DFT results

Compound & Space group & Case & Theory & Work function [eV] \\
\hline
ScRuPtSn & I-4m2 & (100) surface, 6.4 Å film & DFT (r2SCAN) & 4.1 \\
tetragonal Zr₄NiGa & No. 124 & (101)-oriented surface, slab thickness = 4.1 Å & r2SCAN+rVV10 & 3.7 \\
monoclinic CoGe₂ (cobalt digermanide) & No. 12 & (100)-oriented surface, slab thickness = 14.4 Å & hybrid DFT (HSE06) & 4.6 \\
CaLaZnIn & - & (110) film, about 8 Å thick, with Eu for the outermost Ca & DFT-PBEsol & 3.3 \\